DFT results

Q: What does r2SCAN+rVV10//rev-vdW-DF2 give for Al(CH3CH(CH2)CH3)F2 on the Al-terminated γ-TiAl(110) surface (remark: the same calculation in rev-vdW-DF2 missed its lab check; the slab's lower magnetic state isn't used)?
A: The adsorbate binding energy (negative = attractive) is -2.30 eV and the E_f (vs. Al(s), CH4(g), HF(g), H2(g)) is -2.14 eV.

Task: estimate the rev-vdW-DF2 result for AlH3 adsorbed on Ir(111) (remark: this method missed its lab check; a bond is so stretched that an adsorbate may be little more than its pieces).
Answer: adsorbate binding energy (negative = attractive) -4.26 eV and formation energy referenced to solid aluminum and H2 gas -2.88 eV

Task: estimate the RPA@PBEsol//r2SCAN+rVV10 result for SiMe3Cl adsorbed on fluorinated monoclinic HfO2(-111), with 18.3 F per nm² (non-dissociative adsorption, θ = 0.76 nm⁻²) (remark: not checked against measurements; the surface is metastable, as it has a lower form; a bond of the surface opens).
Answer: electronic adsorption energy ΔE_ads, exothermic negative -0.64 eV

Task: estimate the rev-vdW-DF2 result for SiH3Cl on the SiCl-modified CoSi2(111) slab (silicon termination, initial SiCl surface density 5.4 per nm²) (surface cell area 1.12 nm²) (remark: this method missed its lab check on clean surfaces).
Answer: adsorbate binding energy (negative = attractive) -0.42 eV and ΔE_ads relative to the clean surface (positive = weaker adsorption) -0.13 eV

Task: estimate the optB88-vdW//rev-vdW-DF2 result for Ru(EtCp)2 adsorbed on Ru(0001) precovered with 7.5 NH per nm² (1.59 nm² cell) (remark: the same calculation in rev-vdW-DF2 missed its lab check on clean surfaces).
Answer: adsorbate binding energy (negative = attractive) -1.33 eV

Task: estimate the rev-vdW-DF2 result for O2 adspecies on the Al termination of RuAl(100) (remark: this method missed its lab check).
Answer: adsorbate binding energy (negative = attractive) -3.43 eV and formation energy relative to H2O(g) and H2(g) 1.43 eV

Task: estimate the r2SCAN+rVV10//rev-vdW-DF2 result for Al(N(CH3)2)2(EtCp) adsorbed on Al/Ni-terminated NiAl(110) (remark: the same calculation in rev-vdW-DF2 missed its lab check).
Answer: adsorbate binding energy (negative = attractive) -2.76 eV and E_f (vs. Al(s), CH4(g), NH3(g), H2(g)) 8.95 eV

Q: What does rev-vdW-DF2 give for SiBr4 adsorbed on Mo/Si-terminated tetragonal MoSi2(110) (remark: this method missed its lab check)?
A: The adsorbate binding energy (negative = attractive) is -2.52 eV and the ΔEf (vs. HBr(g), SiH4(g), H2(g)) is -5.51 eV.

Q: What does rev-vdW-DF2//r2SCAN+rVV10 give for atomic O adsorbed on amorphous Si2N2O with 1.7 NH2, 3.4 OH and 3.4 NH per nm² (coverage of 0.85 nm⁻²) (remark: not checked against measurements; one small patch, and a learned potential made the glass; the surface is metastable, as it has a lower form; a bond of the surface opens)?
A: The electronic adsorption energy ΔE_ads, exothermic negative is -3.69 eV and the E(adsorbate/surface) − E(surface) − ½E(O2) is -0.61 eV.

Q: What does RPBE-D3//r2SCAN+rVV10 give for SiH2(NMe2)2 adsorbed on amorphous Al2O3 with 7.2 OH per nm² (coverage 0.90 per nm², intact) (remark: not checked against measurements; one small patch, and a learned potential made the glass; the surface is metastable, as it has a lower form)?
A: The electronic adsorption energy ΔE_ads, exothermic negative is -1.30 eV.

Task: estimate the rev-vdW-DF2//r2SCAN+rVV10 result for Co(EtCp)2 adsorbed on α-cristobalite SiO2(101) with 4.9 single silanols per nm² (non-dissociative adsorption, θ = 0.61 nm⁻²) (remark: the same calculation in r2SCAN+rVV10 missed its lab check).
Answer: electronic adsorption energy ΔE_ads, exothermic negative -0.78 eV

Task: estimate the RPBE//rev-vdW-DF2 result for HCl adsorbed on the Si-precovered (2.6 nm⁻²), Ni/Si-terminated (111) surface of NiSi (surface cell area 1.16 nm²) (remark: the same calculation in rev-vdW-DF2 missed its lab check on clean surfaces).
Answer: adsorbate binding energy (negative = attractive) 0.04 eV and ΔE_ads relative to the clean surface (positive = weaker adsorption) 0.00 eV

Task: estimate the HSE06-D3//r2SCAN+rVV10 result for SiH3(NiPr2)/Si(100)-(2×1) with NH2 and H on opposite ends of each dimer and every NH2 on the same side of the row (non-dissociative adsorption, θ = 0.85 nm⁻²) (remark: not checked against measurements).
Answer: electronic adsorption energy ΔE_ads, exothermic negative -0.60 eV

Task: estimate the r2SCAN+rVV10 result for BuSH adsorbed on bare Mo(110) (non-dissociative adsorption, θ = 0.89 nm⁻²) (remark: this method missed its lab check; at best metastable, as a reacted form is lower in r2SCAN+rVV10).
Answer: electronic adsorption energy ΔE_ads, exothermic negative -2.05 eV

Task: estimate the ωB97M-V//r2SCAN+rVV10 result for ZrCp(NMe2)3 adsorbed on hydroxylated monoclinic ZrO2(-111), with 4.5 bridging OH per nm² (non-dissociative adsorption, θ = 0.75 nm⁻²) (remark: not checked against measurements).
Answer: electronic adsorption energy ΔE_ads, exothermic negative -1.81 eV

Task: estimate the rev-vdW-DF2//r2SCAN+rVV10 result for HfCl4 adsorbed on bare β-Ga2O3(010) (coverage 0.73 per nm², intact) (remark: not checked against measurements; the surface is metastable, as it has a lower form; at best metastable, as a reacted form is lower in r2SCAN+rVV10; a bond of the surface opens).
Answer: electronic adsorption energy ΔE_ads, exothermic negative -3.36 eV